Computed values

Sc3NbN4 in P63/mmc by r2SCAN => density ρ 5.34 g/cm^3, decomposition energy (negative if stable) -2 meV atom⁻¹, cohesive energy E_c 6.74 eV atom⁻¹, DOS(E_F) 0.05 per eV per atom
Sc2Ti4GeO13 in Cm by r2SCAN => heat of formation -3.21 eV atom⁻¹